Task: estimate the r2SCAN result for BeTe (F-43m) (under [111] uniaxial tensile stress) (remark: on a k-mesh that may miss the band edges).
Answer: calculated E$_{gap}$ (tensile strain = 12.5%) 2.17 eV and calculated E$_{gap}$ (tensile strain = 15%) 2.17 eV

Q: What does r2SCAN+rVV10 give for a gain peak (mostly the umbrella of CH3 bonded to C) in the infrared difference spectrum (after less before, reacting groups only, field normal to the surface, 20 cm-1 line width) of the step AlMe2(OiPr) → AlMe(OiPr)* + Me* on pristine Ru(0001) (1.0 nm² per periodic cell) (remark: not checked against measurements; the product may have lower forms)?
A: The increase in infrared intensity per cell (equivalent single line of the same height) is 7.1 km/mol.

Task: estimate the PBEsol ΔSCF on r2SCAN+rVV10 geometries result for a C atom (bonded to 3 H and C; one of 4 alike) of intact adsorbed Hf(NEtMe)4 on Si(100)-p(2×2) (clean, buckled dimers) (surface concentration Γ = 0.42 nm⁻²) (remark: not checked against measurements).
Answer: C 1s XPS chemical shift with respect to C bonded to 3 H and one C in gaseous tetrakis(ethylmethylamido)hafnium 0.18 eV

Q: What does r2SCAN ΔSCF on r2SCAN+rVV10 geometries give for a C atom (bonded to 2 H, N and C; one of 4 alike) of intact adsorbed SiH2(NEt2)2 on bare Cu(111) (coverage 0.67 per nm²) (remark: not checked against measurements)?
A: The core-level C 1s binding-energy shift (relative to C bonded to 2 H, N and C in gaseous SiH2(NEt2)2, after adding the adsorbate-free surface's work function) is -0.41 eV, the initial-state part of the C 1s shift (relative to C bonded to 2 H, N and C in gaseous SiH2(NEt2)2, after adding the adsorbate-free surface's work function) is 1.25 eV and the final-state (screening) part of the C 1s shift (relative to C bonded to 2 H, N and C in gaseous SiH2(NEt2)2, after adding the adsorbate-free surface's work function) is -1.66 eV.

Task: estimate the HSE06 ΔSCF on r2SCAN+rVV10 geometries result for an O atom (in O3; bonded to 2 O) of reacted O3 (turned into ClO3 (with Cl from the slab, on Si)) on α-cristobalite SiO$_2$(101) surface with 4.9 Cl atoms per nm² (surface concentration Γ = 0.61 nm⁻²) (remark: its lab check passed, but had no case like this; other products may be lower; less sure, as electrons probably drifted into a level that the hole pulls down).
Answer: binding energy E$_b$ of the oxygen 1s level with respect to the vacuum level of the surface without adsorbates (calibrated to one measured line) 541.88 eV and O 1s CLS relative to the substrate component 3.46 eV

Task: estimate the DD-PBE0 on HSE06 geometries result for Ca on Ga's site next to Li on Ga's site in wurtzite GaN (P63mc) (charge -2, spin 1/2, about Cs symmetry, nucleus: Ga with 4 N at 1.94 to 1.96 Å, 3.35 Å from the atom with the most spin).
Answer: C$_Q$(⁶⁹Ga) 4.99 MHz and local spin population from Voronoi analysis -0.001 electrons

Task: estimate the PBEsol result for Pca2₁ ZrO$_2$ with La on 9.38% and V on 9.38% of the cation sites (zero external stress, one Zr$_{26}$La$_3$V$_3$O$_{64}$ SQS supercell, one domain, index 1 for the long axis and 3 for the polar axis, pointing along P relative to fluorite) (remark: not checked against measurements; the polar phase is strongly distorted).
Answer: elastic stiffness C$_{44}$ 56 GPa, elastic stiffness C$_{55}$ 32 GPa and elastic stiffness C$_{66}$ 61 GPa

Task: estimate the harmonic transition-state theory on optB88-vdW//rev-vdW-DF2 result for the reaction Co(CH2CHCH2)(CO)3* → Co(CH2CHCH)(CO)3* + H* on Si-terminated CoSi2(111) precovered with 6.1 CH2CHCH2 per nm² (1.49 nm² cell) (remark: the same calculation in rev-vdW-DF2 missed its lab check on clean surfaces' barriers; the surface itself rearranges; may be too fast, as any rise to the separated fragments isn't counted).
Answer: lg(k$_{fwd}$/s⁻¹) at 200 °C -10.7, lg(k$_{fwd}$/s⁻¹) at 300 °C -6.8, lg(k$_{fwd}$/s⁻¹) at 400 °C -4.0 and log10 γ (reaction probability per gas-phase collision with the surface, no blocking by the layer, 300 °C) -18.9